Calculated properties

According to r2SCAN, the complex formed by a S-on-As substitution and a Ga-site vacancy in CuAu-I ordered In0.5Ga0.5As [P-4m2] (In/Ga ordered on alternating (001) planes (real alloy mostly random), charge state -2, Cs symmetry) has a d(S–Ga) at the defect (64-atom host supercell, 1 k-point) of 2.364 Å and a total magnetic moment (spin contribution) of 0 μ_B.
According to r2SCAN-D4/SMD//B3LYP-D4, the breaking of the silicon–nitrogen bond of Si(CH3)2(NH2)-NHSiH3, a cluster mimicking SiCN, by the F⁻ anion with the NH4⁺ cation in water (1 M pre-complexed etchant, +3 explicit H2O, associative route) (remark: this method missed its lab check; the change with temperature is unreliable; ωB97M-V's Si-N barriers are far below those from measured etch rates) has a log10 of the per-bond transition state theory rate in s⁻¹ at 80 °C with 1 M preformed etchant complex of 2.9.
At the r2SCAN level, the complex formed by a Ca-on-Al substitution and an O-site vacancy in sapphire (Al2O3) (most stable geometry for each charge state) (remark: not checked against measurements) shows a trap level Et − Ev (+/0) of 3.18 eV, a pressure dependence of the (+1/0) level above EV, d(ET − EV)/dP of -5 meV/GPa and a rate of change with pressure of EC − ET for the (+1/0) level of 54 meV/GPa.
At the HSE06 level, the complex formed by an Ag-on-Zn substitution and an O-site vacancy in wurtzite ZnO (overall spin moment 1 μB when the defect charge is 0, 0 μB when it is -1) (remark: one charge is never the lowest (negative U); from an extrapolated curve; such barriers missed their lab check, and real ones can be far lower) shows a classical hole capture barrier at charge -1 from the configuration coordinate diagram of 0.35 eV.
At the LAK on r2SCAN geometries level, an O atom (of a hydroxyl; neighbours In at 2.34 Å (which has 6 O), In at 2.37 Å (6 O), In at 2.38 Å (5 O), In at 2.48 Å (6 O); H at 0.983 Å; 0.98 Å from the defect) at interstitial H (charge -1; as a hydroxyl; nearest metals In at 2.4 Å, In at 2.6 Å, In at 2.6 Å, In at 2.9 Å and In at 2.9 Å) in In2O3 (amorphous) (remark: such values missed their lab check; a learned potential made the glass; it may ionize in a larger cell; metals trap two of the electrons, and in HSE06 such forms are almost never as stable as charge +1; includes a lasting rearrangement of the glass) shows a ¹⁷O quadrupolar coupling constant C_Q of -4.11 MHz and a quadrupolar asymmetry parameter ηQ of 0.36.
At the HSE06 level, Si on Al's site next to a vacancy of Al in wurtzite AlN [P63mc] (charge 0, spin 1, about C1 symmetry, nucleus: N with 3 Al at 1.86 to 1.89 Å, 3.51 Å from the atom with the most spin) shows a smallest-magnitude principal value of the ¹⁴N hyperfine tensor of -3.18 MHz, a principal component of A(¹⁴N) with the second-largest magnitude of -3.33 MHz, a largest-magnitude principal value of the ¹⁴N hyperfine tensor of 51.4 MHz and a core-polarization contribution to the ¹⁴N isotropic hyperfine coupling constant of -18.1 MHz.
At the r2SCAN+rVV10 with HSE06 band edges + a hydrogenic model with r2SCAN's band mass level, an Er-on-Ge substitution in ordered GeSe0.75S0.25 [P-1] (ordered alloy, Wyckoff 2i, site coordination 1 S + 2 Se, d_avg = 2.53 Å) (remark: this method missed its lab check; 4f levels left out) shows a trap level Et − Ev (+/0) of 1.44 eV and a donor ionization energy (+/0) of 0.01 eV.
At the r2SCAN level, an O atom (neighbours Ga at 2.02 Å (which has 5 O), Ga at 2.02 Å (5 O), In at 2.11 Å (5 O), In at 2.36 Å (6 O); 3.03 Å from the defect) at an O vacancy (charge 0; the missing O was bonded to 2 In and 2 Ga; nearest metals In at 1.8 Å, Ga at 1.8 Å, In at 2.1 Å, Ga at 2.3 Å and Ga at 3.7 Å) in amorphous indium gallium oxide with an atomic In:Ga ratio of 2:1 (remark: such values missed their lab check; a learned potential made the glass) shows a ¹⁷O quadrupolar coupling constant C_Q of -2.30 MHz and a quadrupolar asymmetry parameter ηQ of 0.54.
According to r2SCAN+rVV10, the band of the bend of OH bonded to Si (mixed with the Si-O stretch of OH bonded to Si; motion of the slab's own bonds; the 3rd highest in wavenumber of 3 such; 2 modes per cell) at the reacting site before the step O-H* + SiMe3(NC4H8) → O-SiMe2(NC4H8)* + CH4 on amorphous SiO2 with 4.1 OH per nm² (1.5 nm² cell) (remark: not checked against measurements; one small patch, and a learned potential made the glass) has an integrated IR absorption intensity per cell, polarised along the surface normal of 81 km/mol.
According to HSE06 (relaxed in HSE06), H at an interstitial site in amorphous In-Sn oxide (In:Sn = 5:1 at. ratio) (mean of the values at the individual sites) (remark: a learned potential made the glass; probably too shallow; leaves out levels buried in the valence band, so may be too shallow) has a position of the filled H Kohn–Sham state relative to the CBM at charge -1 of -1.54 eV.
At the PW6B95-D3(BJ)//ωB97X-D3(BJ) level, gas-phase ligand exchange between ZrH2F2 and SiH4 to form ZrH3F and SiH3F (remark: not checked against measurements; the saddle lies below the separated products) shows an enthalpy of activation at 298 K (singlet pathway, from separated reactants) of 89.0 kJ/mol.
According to DD-r2SCAN, a Ni-on-Hf substitution in HfSiO4 [I4_1/amd] (most stable geometry for each charge state) (remark: the supercell may bias an open shell's anisotropy; not checked against measurements) has a P_min (q = 0), lowest principal value of the elastic dipole tensor Pij (P > 0 for expansion) of -5.2 eV, an intermediate principal elastic dipole component, charge 0 (sign convention: positive = expansive) of 3.7 eV and a largest eigenvalue of the defect force-dipole tensor at charge 0 (positive when the defect expands the lattice) of 11.3 eV.
At the PW6B95-D3(BJ)//ωB97X-D3(BJ) level, the oxidative addition reaction RhCl3 + HF → RhHCl3F in the gas phase (remark: the same calculation in ωB97M-V missed its lab check on transition metals' reaction enthalpies; a ground state's spin is unsure; a species has a lower, rearranged form) shows an enthalpy change from reactants to products at 298 K of 132.1 kJ/mol.
According to r2SCAN, an O atom (bonded to 4 Zn; 3.13 Å from the defect) at an O vacancy holding two H (charge 0; as two H on metals; the missing O was bonded to 2 Ga and 1 Zn; nearest metals Ga at 1.8 Å, Zn at 2.0 Å, Zn at 3.0 Å, Zn at 3.1 Å and Ga at 3.2 Å) in amorphous gallium zinc oxide with an atomic Ga:Zn ratio of 1:1 (remark: not checked against measurements; a learned potential made the glass; includes a lasting rearrangement of the glass; with the core hole its sign may differ) has an initial-state O 1s core-level binding energy shift relative to the O average in the defect-free film of -0.49 eV and a defect-induced initial-state shift in the O 1s binding energy of the same atom of 0.08 eV.
At the B2GP-PLYP-D3(BJ)//ωB97X-D3(BJ) level, gaseous B(NH3) (name: ammineboron) (remark: not checked against measurements; the neutral has a lower form; this method's vertical and adiabatic electronic energies are in an impossible order, so at least one is poor) shows an adiabatic EA (anion relaxes to weakly associated fragments) of 3.70 eV.
At the r2SCAN+rVV10 with HSE06 band edges level, interstitial Cu in h-BN [P6_3/mmc] (remark: a lower state may be missing; less sure for a partly filled d or f shell; the host's gap may be too narrow) shows a trap level Et − Ev (+/0) of 4.13 eV, a donor ionization energy (+/0) of 1.38 eV, an acceptor ionization energy (0/−) of 4.51 eV and a trap depth Ec − Et (0/−) of 1.00 eV.
According to r2SCAN+rVV10 on rescaled r2SCAN geometries, one I atom captured by the Si monovacancy in TiSi2 [Fddd] (remark: not checked against measurements; the small cell strains the interstitial, raising its energy) has a log₁₀(N_vac/N_host) for a trapped I fraction of 0.5 at T = 100 °C of -65.1, a log₁₀(N_vac/N_host) for a trapped I fraction of 0.5 at T = 400 °C of -36.1 and a log₁₀(N_vac/N_host) for a trapped I fraction of 0.5 at T = 800 °C of -22.7.
At the PBEsol level, titanium-doped, cation-deficient ZnO, hexagonal BN-like polymorph with planarity enforced, 4.17% dopant and 4.17% compensating vacancies on cation sites (σ = 0, single SQS configuration, Zn44Ti2O48) (remark: not checked against measurements) shows an energy relative to the wurtzite phase of 83.4 meV per formula unit.
According to harmonic transition-state theory on optB88-vdW//rev-vdW-DF2, the elementary step CHCHCCHC* + * → CHCCHC* + CH* on Ir(100) (remark: the same calculation in rev-vdW-DF2 missed its lab check on barriers) has a base-10 logarithm of the forward reaction rate constant in s⁻¹ at 200 °C of -0.1, a base-10 logarithm of the forward reaction rate constant in s⁻¹ at 300 °C of 2.2, a base-10 logarithm of the forward reaction rate constant in s⁻¹ at 400 °C of 3.9 and a log10 kb (s⁻¹ per site, unit coverages) at 300 °C of -1.0.
At the PBEsol on HSE06 geometries level, the complex formed by a W-on-Hf substitution and interstitial H in ordered Hf0.5Zr0.5O2 [Pc] (polar orthorhombic phase, Hf and Zr in alternate (001) planes, charge 0, spin 1/2, about C1 symmetry, nucleus: Zr with 7 O at 2.04 to 2.26 Å, 3.49 Å from the atom with the most spin) (remark: not checked against measurements) shows an e²qQ/h (⁹¹Zr) of 21.9 MHz.
At the r2SCAN level, diffusion of the interstitial B along the coincidence interface of Al3Sc(111) with O-terminated α-quartz SiO2(0001) (near-coincidence 3:4 cell, rotated through 30°, SiO2 layer under 1.7% and 1.7% in-plane strain) (remark: this method missed its lab check; an idealized interface; some host atoms leave their sites in the lowest form; depends on the coverage, as the displaced atoms near their own image; a lower structure may exist) shows a segregation energy referenced to the identical defect in bulk Al3Sc (negative values favor segregation) of -1.99 eV.
At the HSE06-D3(BJ)//r2SCAN+rVV10 level, the reaction H* + H* → H2(g) (recombinative desorption) at neighbouring atoms of two dimers in one row (Si-H and Si-H) on H-covered Si0.25Ge0.75(001)-2×1, strained to the lattice of Si (−3.0%) (periodic cell with a 2.36 nm² cross section) (remark: its k-points omit Γ, so the gap may be too wide; one random arrangement of the alloy) shows a slab LUMO energy relative to vacuum after the reaction step (any gaseous product removed) of -3.72 eV.
According to r2SCAN on HSE06 geometries, the complex formed by a Sn-on-Hf substitution and a Ta-on-Hf substitution in monoclinic HfO2 (charge 0, spin 1/2, about C1 symmetry, nucleus: O with 2 Hf at 2.02 to 2.10 Å and 1 Sn at 2.08 Å, 2.08 Å from the atom with the most spin) (remark: this charge is never the stable one) has an eQV_zz/h at the ¹⁷O nucleus of -2.89 MHz and an integrated spin magnetization in the atom's Voronoi volume of 0.059 electrons.
At the level of a mean-field microkinetic model on rev-vdW-DF2 (worse than guessing on published processes), thermal ALD of Rh on Rh(100) from Rh(acac)(CO)2, then N2H4 (doses: 10 Pa for 2 s then 100 Pa for 10 s, with 5 s purges, acac: acetylacetonate) (remark: this model missed its lab check; the model has no sink for the precursor's carbon, so any that stays limits growth; saturation is unsure, as dense layers rebuild the surface; no growth of Rh, with solid C favoured; that may be false, as this functional puts deposition too far uphill) shows a net per-cycle Rh growth at 100 °C of 0.00 atoms/nm², a net per-cycle Rh growth at 200 °C of 0.00 atoms/nm² and a net per-cycle Rh growth at 300 °C of 0.020 atoms/nm².
According to LAK on r2SCAN geometries, an O atom (bonded to 2 In and 2 Zn at 1.98 to 2.18 Å) in a-In–Ga–Zn–O with cation ratio In:Ga:Zn = 1:1:2 (quenched sample no. 8, free of defects) (remark: such values missed their lab check; a learned potential made the glass) has a ¹⁷O quadrupolar coupling constant C_Q of -2.40 MHz.
According to r2SCAN, Mo (bcc) sigma-5 (310)[001] symmetric tilt boundary containing Sb (area per solute atom of 0.78 nm²) (remark: only its sign was checked against measurements) has a Δ(2γ_int) per solute atom in the Rice-Wang model, solute at its most stable site on either fracture surface (negative = embrittling) of -2.63 eV and a change in the Griffith work of interfacial separation due to the solute (most stable site on either fracture surface) of -0.54 J m⁻².
At the HSE06//r2SCAN+rVV10 level, the reaction 2 N(surface) + 3 H2O(g) → 3 O(surface) + 2 NH3(g) on rearranged form of bare β-Si3N4(0001), after replacing 2 N by 3 O at 1.3 places per nm² (1.50 nm² cell) (remark: not checked against measurements; a rebuilt layer, which a real surface needn't reach; its edge-sharing tetrahedra may be unusually reactive) shows a cumulative average reaction energy up to this coverage, starting from zero of -5.83 eV and a mean energy of reaction for raising the coverage from 0.7 per nm² to this value of -6.78 eV.
At the r2SCAN+rVV10 level, the reaction H2O → OH* + H* (dissociative adsorption) on bare Si(100), with buckled dimers (p(2×2)) (1.18 nm² cell) (remark: this method missed its lab check on barriers; the path was followed in a higher electronic state) shows an energy barrier relative to the adsorbed reactants of 0.29 eV, a TS energy relative to isolated reactants of -0.66 eV and an Ea (reverse) of 1.97 eV.
At the ωB97M-V with measured sublimation enthalpies and rev-vdW-DF2's formation energy of the solid level, the reaction 3 MoF6(g) + 7 SiH3CH3(g) → Mo3Si(s) + 6 SiF3CH3(g) + 21/2 H2(g) + CH3(g) (remark: this method missed its lab check) shows a reaction enthalpy ΔH at T = 298 K of -26.82 eV.
At the optB88-vdW on rev-vdW-DF2 geometries level, an ordered monolayer of the thiol C11H25NS (R-SH → RS* + ½ H2, R = 11-aminoundecyl) on Co(0001) (clean surface) (areal density 3.81 nm⁻², 1-molecule supercell) (remark: not checked against measurements) shows an energy of reaction per attached molecule starting from the unfunctionalised substrate and the gas (negative if downhill) of -2.98 eV.
At the RPBE on rescaled r2SCAN geometries level, the substitutional Co-F pair (both on Cu sites) in Cu [Fm-3m] (108-site supercell, 4.61 Å apart on lattice sites 4.37 Å apart, no shared host neighbours) (remark: the same calculation in r2SCAN missed its lab check on indium's pairs in Cu and Ag) shows an Eb (positive if bound) of 0.017 eV.
According to PBE0-D3(BJ), the gas-phase reaction ZrCpCl3 → ZrCpCl2 + Cl (remark: not checked against measurements) has an entropy change of the reaction at 298 K and 1 bar of 136 J/(mol K).